[transition-state theory on ωB97M-V//r2SCAN+rVV10] Si0.5Ge0.5(100) whose mixed Si-Ge dimers bear OH on Si and H on Ge, on alternating sides of the row, HfCl4 adsorbed on a full inhibitor layer of (dimethylamino)trimethylsilane (bound by SiMe3(NMe2) + H* → SiC3H9* + C2H7N; 3.3 per nm²), less one molecule per cell,, in-plane cell area 1.22 nm² (remark: not checked against measurements; one random arrangement of the alloy; with estimated vibrations): Arrhenius activation energy for molecular desorption (250 °C) = 1.34 eV, log10 of the molecular desorption rate constant in s⁻¹ at 150 °C = 2.0, log10 of the molecular desorption rate constant in s⁻¹ at 250 °C = 5.0, log10 of the molecular desorption rate constant in s⁻¹ at 350 °C = 7.1
[r2SCAN+rVV10] clean Pt(111) surface, reaction Ru(tmm)(CO)3 → C7H5O3Ru* + H* (by C-H scission; Ru(tmm)(CO)3 = tricarbonyl(trimethylenemethane)ruthenium) at a full inhibitor layer of butylphosphonic acid (bound by BuPO3H2 → PC4H10O3* + ½ H2; 4.8 per nm²), less one molecule per cell,, in-plane cell area 1.67 nm² (remark: not checked against measurements; an unconfirmed saddle; the reference layer relaxed to a lower form): transition-state energy relative to the separated reactants = 0.43 eV, E_a from the adsorbed state = 1.20 eV, transition-state energy difference between the inhibited and uninhibited surfaces (inhibited − uninhibited, each at its best site) = 3.46 eV
[r2SCAN+rVV10] amorphous TiO2 with 4.1 OH per nm², carrying the product of O-H* + Ru(chd)(CO)3 → O-Ru(CO)3(chd·H)*, reaction Ru(CO)3(chd·H)* + H2 → RuH(CO)3(chd·H)* + H* (with that H on an atom that held the fragment), in-plane cell area 1.46 nm² (remark: not checked against measurements; one patch of a glass that a learned potential made; the saddle may be that of another motion): E_a from the adsorbed state = 1.24 eV, transition-state energy relative to the separated reactants = 1.10 eV
[r2SCAN+rVV10] bare Ru(0001), reaction TaCl5 → TaCl4* + Cl* at a full inhibitor layer of butanethiol (bound by BuSH → C4H9S* + ½ H2; 5.7 per nm²), 1.57 nm² cell (remark: not checked against measurements; an unconfirmed saddle; the inhibitors move aside, over an unknown barrier): transition-state energy relative to the separated reactants = 0.90 eV, E_a from the adsorbed state = 1.56 eV, transition-state energy difference between the inhibited and uninhibited surfaces (inhibited − uninhibited, each at its best site) = 4.84 eV